Computed values

Compound	Space group	Case	Theory	Shortest W–W distance [Å]	Shortest W–Si distance [Å]	Shortest Si–Si distance [Å]
tetragonal WSi<sub>2</sub>	I4/mmm	random vacancies on the Si sublattice, 5.8 per 100 lattice sites, or 9% of the Si sites	DFT-PBEsol	2.68	2.46	2.49